Formula & Space group & System & Functional & Result \\
\hline
Hf7TaC6N2 & Cm, #8 & neutral Hf vacancy (site 7 of 7), 48 atoms/cell & HSE06 hybrid DFT & density of states within about 0.4 eV of the Fermi level 0.127 states/eV per atom \\
Pt3AgCu8 & - & (001)-cut slab, thickness ≈ 13 Å, indexed as {111} in the underlying cubic cell, Ni substituted for the outermost Cu & r2SCAN meta-GGA & net moment 0.16 μB per atom \\